compound	symmetry	case	method	remark	result
beta-Ga2O3	C2/m	Li on Ga's site next to Li on Ga's site, in its lowest form at each charge	r2SCAN	the pair may not be bound; the supercell may bias an open shell's anisotropy; not checked against measurements	dE_f/dε_∥ ((001) biaxial strain, tension positive, charge state -3, EF = E_VBM) -97 meV/%; formation energy strain slope, uniaxial tension ∥ [100], q = -3, EF − E_VBM = 0 -32 meV/%
(2×1)-reconstructed Si0.5Ge0.5(100) with each dimer atom capped by a single H	-	F atom (bonded to Si of the surface; F-surface Si 1.65 Å) of reacted ClF3 (split into Cl (on Si) and 3 × F (on Si)), surface coverage 0.82 nm⁻²	r2SCAN on r2SCAN+rVV10 geometries	one random arrangement of the alloy; other products may be lower	Q_Bader of F (ground state) -0.90 e; final-state partial charge on F from Bader analysis, including the charge of the core hole -0.12 e; screening electrons gained by the adsorbate with the core hole (Bader count, which overstates charge transfer) 0.17
hexagonal TaN	P-6m2, hexagonal	WC-type phase, compressed in the [0001] direction under uniaxial stress conditions	r2SCAN	past the first instability in r2SCAN	minimum phonon frequency over q-points commensurate with a small supercell at a compressive strain of 22% (excluding acoustic modes at Γ, imaginary given as negative) -2.45 THz; minimum phonon frequency over q-points commensurate with a small supercell at a compressive strain of 24% (excluding acoustic modes at Γ, imaginary given as negative) -10.81 THz
gas-phase reaction Al(N(CH3)2)2(Me-amd) → Al(N(CH3)2)2 + Me-amd	-	Me-amd: N,N'-dimethylacetamidinate	RPBE//PBE0-D3(BJ)	not checked against measurements	reaction enthalpy ΔrH at T = 298 K 399.8 kJ mol⁻¹
cyclo[CCCCHCHCH](ads) → CCHCHCHCC(ads) on the Al-terminated (110) surface of Al3Ti	-	-	RPBE//rev-vdW-DF2	not checked against measurements	surface reaction energy ΔE, each adsorbate in its own cell 0.92 eV
amorphous HfO2 with 6.7 OH per 100 Å² of surface	-	reaction Hf(NMe2)4 → HfC8H24N4(H)* (in which the surface's O-H bond parts, with what it took from the surface in brackets; Hf(NMe2)4 = tetrakis(dimethylamido)hafnium) at a full inhibitor layer of hexamethyldisilazane (bound by SiMe3(NHSiMe3) + H* → SiC3H9* + SiC3H11N; 2.5 per nm²), less one molecule per cell,, 1.19 nm² periodic slab, gas held at 10 Pa	transition-state theory on r2SCAN+rVV10	not checked against measurements; one patch of a glass that a learned potential made; with estimated vibrations	log10 of the prefactor of the reaction from the adsorbed state in s⁻¹ at 250 °C 9.9; log10[k(250 °C)/s⁻¹] for the adsorbed precursor state reacting 8.5
low-density amorphous structure of InGaZnO4 at 5.53 grams per cubic centimetre	-	random atom, defect-free	r2SCAN ΔSCF	not checked against measurements; a learned potential made the glass	avg. ΔBE(In 3d) (16 sites, vs. mean In BE of the defect-free film) 0.01 eV; lowest In 3d core-level shift among 16 sites, relative to the mean In 3d binding energy of the defect-free film -0.44 eV; Eb(In 3d, highest of 16 sites) − Eb(In 3d, defect-free film mean) 0.31 eV; site-to-site variation (1σ) in the In 3d core-level shift across 16 sites 0.19 eV; In 3d core-level shift (CLS) averaged over the 6 sites with 5 O as bonded neighbours and referenced to the mean In binding energy in the defect-free film 0.05 eV; In 3d core-level shift (CLS) averaged over the 10 sites with 6 O as bonded neighbours and referenced to the mean In binding energy in the defect-free film -0.01 eV
wurtzite-structure AlN containing 16.7 at.% calcium and 16.7 at.% silicon relative to total cations	-	(0001) film, +3% biaxial strain, one Al32Ca8Si8N48 SQS, single-domain	r2SCAN	not checked against measurements	elastic stiffness constant C11 261 GPa; elastic stiffness constant C12 91 GPa; elastic stiffness constant C13 94 GPa; elastic stiffness constant C33 248 GPa; elastic stiffness constant C44 103 GPa
TaCl5 adsorbed on bare W(110)	-	coverage 0.88 per nm², intact	rev-vdW-DF2	the same calculation in r2SCAN+rVV10 missed its lab check; partly dissociated, with a bond stretched by over 18%; at best metastable, as a reacted form is lower in r2SCAN+rVV10	E_slab+ads − E_slab − E_ads,free -3.92 eV
the reaction CHNH* → CNH* + H* on Si-terminated Mo3Si(110)	-	-	harmonic transition-state theory on optB88-vdW//rev-vdW-DF2	the same calculation in rev-vdW-DF2 missed its lab check on barriers	log10 of the forward rate constant in s⁻¹ at 200 °C 3.0; log10 of the forward rate constant in s⁻¹ at 300 °C 4.9; log10 of the forward rate constant in s⁻¹ at 400 °C 6.2; log10 of the reverse rate constant in s⁻¹ at 300 °C, per site at unit coverages 8.0
initially bare Al(110), after adsorbing 2.2 S per nm²	-	reaction 1/2 S2(g) → S(surface), 0.90 nm² cell	r2SCAN+rVV10	this method missed its lab check	mean reaction energy between zero coverage and this coverage -2.61 eV; average reaction energy from 1.1 per nm² to this coverage -2.59 eV
wz-AlN with a cation-site Sc concentration of 33.3%	-	(0001) film, biaxial strain ε = +2%, one quasi-random cation arrangement in an Al32Sc16N48 cell	r2SCAN+rVV10	not checked against measurements	static dielectric constant perpendicular to c at fixed strain 9.71; ε∥(0) for E ∥ c at fixed strain 14.95
a-Al2O3 functionalized with OH at 7.2 groups/nm²	-	surface Al atom (bonded to 5 O, and to O of the adsorbate; 1.9 Å below the adsorbate-free surface's top heavy atom) beside intact adsorbed SiMe3(OMe), surface coverage 0.90 nm⁻²	HSE06 ΔSCF on r2SCAN+rVV10 geometries	its lab check passed, but had no case like this; one small patch, and a learned potential made the glass; the surface is metastable, as it has a lower form	Al 2p3/2 BE shift from the substrate signal 0.75 eV
gas-phase dissociation IrCp(CO)(CNMe) → Ir(CO)(CNMe) + Cp	-	CNMe: methyl isocyanide	r2SCAN-D4//ωB97X-D3(BJ)	not checked against measurements	BDE at 0 K 3.79 eV
reaction MoCp(CO)2(NO)* → Mo(CO)2(NO)* + (Cp)* on Mo(110) precovered with 1.7 (Cp) per nm²	-	simulation cell of 1.75 nm² in the surface plane	rev-vdW-DF2	the barrier may be too high, as the path starts above the reactants' lowest state	Mo-C bond length in the transition state (breaking bond) 2.52 Å; rigid-slab imaginary frequency at the first-order saddle point, given as a positive number 57 cm-1; net adsorbate charge at the transition state from Bader analysis -3.18 e; zero-point energy correction to the forward activation energy -0.12 eV
beta-Si3N4	-	C–P complex (C_N–P_Si), charge -1, spin 1/2, on the N site with 3 Si at a mean 1.74 Å, about Cs symmetry, nucleus: C with 1 P at 1.71 Å and 2 Si at 1.78 Å, part of the defect, 1.71 Å from the atom with the most spin	PBEsol on HSE06 geometries	this charge is never the stable one	isotropic HFCC for ¹³C -4.23 MHz; anisotropic ¹³C HFC A_aniso (A∥ = A_iso + 2A_aniso) 2.19 MHz; Voronoi spin population of the atom 0.025 electrons
4H-SiC (P63mc) with Ga on 2.78% of the Si sites (1.3×10²¹ cm⁻³)	-	periodic array of neutral dopants, site beside 4 C (hexagonal), at the undoped r2SCAN lattice, site symmetry 3m, no spin-orbit coupling	TASK on r2SCAN geometries	not checked against measurements; another form is close in energy, and other methods may prefer it	doping shift ΔEv of the lowest-energy component of the split VB edge -0.383 eV; spectral weight carried by the lowest component of the split valence band maximum 18 %; shift of the second-lowest VBM sublevel (doped − undoped) 0.164 eV; SW of the 2nd-lowest VBM sublevel 80 %
Na adatom on freestanding 1H-MoS2 (monolayer, ε = 2% biaxial tension) with one S vacancy on each side, nearest to each other	-	-	RPBE on r2SCAN+rVV10 geometries	the same calculation in r2SCAN+rVV10 missed its lab check	Eb at the lowest-energy site, relative to the free atom (positive = bound) 2.01 eV; saddle-point energy for permeation relative to the free atom 3.26 eV; lowest-energy-site energy with respect to an adatom on the pristine monolayer -0.82 eV; ΔETS for passing through the sheet (ref. adatom on pristine sheet) 4.45 eV
orthorhombic TiSi2	Fddd, orthorhombic	Au atom occupying a Si lattice site (Au_Si), chemical potentials bounded by the elemental phases or spontaneous vacancy formation, competing compounds not considered	optB86b-vdW on r2SCAN geometries	not checked against measurements	solution energy of Au under Ti-rich conditions, relative to bulk Au 0.81 eV; solution energy of Au under Si-rich conditions, relative to bulk Au 1.63 eV
SiH3 adsorbed on Si-terminated ZrSi2(021) (axes c < a < b)	-	-	rev-vdW-DF2	this method missed its lab check	formation energy referenced to gas-phase SiH4 and H2 -1.14 eV
In-Ga-Zn oxide (amorphous, 1:3:6 metal atomic ratio)	-	O atom (neighbours Ga at 1.85 Å (which has 4 O), Ga at 1.86 Å (3 O), Zn at 1.89 Å (4 O); 3.05 Å from the defect) at an O vacancy holding one H (charge 0; as H on metal; the missing O was bonded to 2 Ga and 2 Zn; nearest metals Zn at 1.8 Å, Zn at 2.2 Å, Ga at 2.7 Å, Ga at 3.1 Å and Ga at 3.4 Å)	r2SCAN	a learned potential made the glass; this form is never the stable one in HSE06	spin-up minus spin-down s-electron count in the atomic PAW sphere 0.009 electrons; p-projected spin density integrated over the atomic PAW sphere 0.059 electrons
cubic Nb	Im-3m, cubic	interstitial Si atom (Si_i)	RPBE on r2SCAN geometries	not checked against measurements	impurity formation energy of Si with μ_Si = E_bulk(Si) 1.51 eV
c-In2O3	-	Cr atom occupying an In lattice site (Cr_In), on In bonded to 6 O at 2.18 Å on average, magnetization 2 μB per cell at charge +1 and 3 μB per cell at charge 0, not the lowest-energy form at charge +1	HSE06 + one-dimensional multiphonon theory	the host also self-traps holes; from an extrapolated curve; near or past the s-wave limit, so it only shows fast capture; such values missed their lab check badly, and real capture can be far faster	direct multiphonon hole capture cross-section at 300 K, charge state 0 1.7e-14 cm²; direct multiphonon hole capture cross-section at 150 K, charge state 0 2.5e-14 cm²; direct multiphonon hole capture cross-section at 450 K, charge state 0 1.3e-14 cm²; nonradiative hole capture coefficient at 300 K, direct multiphonon emission, for a centre initially in charge state 0 9e-08 cm³/s; activation energy of the hole capture cross section near 300 K for charge state 0 -0.02 eV
Mo at the coincidence boundary between Ru (0001) and WC-prototype TaN (0001) terminated by Ta	-	1.01 nm² of interface per solute atom, surface cell ratio 16:13, relative rotation 13.9°, residual TaN strain 2.2% / 2.2%	r2SCAN	this method missed its lab check; an idealized interface, with no sites tried inside the TaN; the host has moments that may be an artifact; the conductor would break within itself first	free-surface minus interface segregation energy per solute atom (Rice-Wang, negative = embrittling), with the solute on the TaN fracture surface 0.98 eV; ΔW_sep/A, solute on the TaN fracture surface 0.15 J m⁻²
isolated neutral Os–Bi atom pair	-	lowest-energy state found, with respect to the isolated atoms	scalar-relativistic MP2	not checked against measurements	interaction energy at a separation of 0.45 Å 8216.1 eV; interaction energy at a separation of 1 Å 379.2 eV; interaction energy at a separation of 1.1 Å 244.0 eV
Si(001)/nitrided SiO2/HfO2 stack	-	N atom (bonded to 1 Si at 1.73 Å and 3 Hf at 2.23 to 2.42 Å; 0.3 Å into the amorphous HfO2 from the SiO2/HfO2 interface nearest the channel's upper face) in a stack	r2SCAN ΔSCF on HSE06 geometries	atoms' shifts narrowly missed their lab check; one small model of the interface	N 1s BE (vs. Si VBM, calibrated to one measured peak) 396.47 eV
O_i near the a-SiO2/a-InGaZnO4 interface	-	3.0 Å into the amorphous InGaZnO4 from interface 2, bonded to 1 In + 1 O at charge +1, bonded to 3 In at charge -2, Fermi level at the VBM of amorphous InGaZnO4, against O2 molecules	HSE06	one site in one model; includes a wider rearrangement of the stack; not checked against measurements	E^f (q = +1) -0.95 eV; E^f (q = 0) 0.51 eV
amorphous SiO2 with 4.1 OH per nm²	-	reaction Ru(PhEt)(Et-chd) → Ru(PhEt)* + Et-chd (Ru(PhEt)(Et-chd) = (1-ethyl-1,4-cyclohexadiene)(ethylbenzene)ruthenium) at a full inhibitor layer of bis(dimethylamino)dimethylsilane (bound by SiMe2(NMe2)2 + H* → SiC4H12N* + C2H7N; 2.1 per nm²), less one molecule per cell,, 1.45 nm² cell, gas at 10 Pa	transition-state theory on HSE06-D3(BJ)//r2SCAN+rVV10	not checked against measurements; from a constrained structure, not a true saddle; one patch of a glass that a learned potential made; other bonds change too; the constraint may raise the top; the products lie above the transition state; the reference layer relaxed to a lower form; the slab has a lower form; with estimated vibrations	log10 of the site-normalised net rate (s⁻¹) at 150 °C, parallel reactions not considered -27.4; log10 of the site-normalised net rate (s⁻¹) at 250 °C, parallel reactions not considered -22.5; log10 of the site-normalised net rate (s⁻¹) at 350 °C, parallel reactions not considered -19.2
B20 CoSi	-	Li atom occupying a Co lattice site (Li_Co)	RPBE	not checked against measurements	relaxation volume 2.2 Å3; dE_f/dε for biaxial strain in the (001) plane, tension positive -34 meV/%; strain derivative of the defect formation energy under uniaxial tension along [100] -12 meV/%
Heusler InPd2Y	-	-	RPBE + Boltzmann transport with electron-phonon scattering	the same calculation in r2SCAN missed its lab check on Hall coefficients for a constant mean free path; the lattice has imaginary phonons at 295 K in one or more functionals; may not be converged; the functionals disagree on the Hall coefficient's sign	weak-field ordinary Hall coefficient at 295 K -0.088 ×10⁻¹⁰ m³/C; 295 K carrier Hall mobility (phonon scattering only) 0.42 cm2/V·s
self-trapped holes (a peroxide at charge +2) in amorphous In-Zn oxide (In:Zn = 1:5)	-	on atoms within a few Å of an O site at the top of the valence band, originally bonded to Zn at 1.93 Å, Zn at 1.94 Å, Zn at 1.97 Å, Zn at 2.49 Å	r2SCAN	a learned potential made the glass; not checked against measurements, and a related check on crystals missed; a single hole may be bound too weakly; one site in one model; the holes would rather be in the valence band	(+/2+) thermodynamic transition level below the conduction band edge 1.20 eV; (0/+) thermodynamic transition level below the conduction band edge 0.96 eV; (+/2+) thermodynamic transition level above the valence band edge -0.33 eV; (0/+) thermodynamic transition level above the valence band edge -0.09 eV
dissociation of gaseous GaCl3(CO) into GaCl3 and CO	-	-	CCSD(T)//ωB97X-D3(BJ)	not checked against measurements	BDE at 0 K 0.30 eV